formula	space group	system	functional	surface energy γ [J/m2]
Ti<sub>5</sub>Sn<sub>3</sub>	P6<sub>3</sub>/mcm	(0001) slab, terminated by a half-occupied layer of Ti, with Ti<sub>3</sub>Sn<sub>3</sub> beneath	r2SCAN	1.51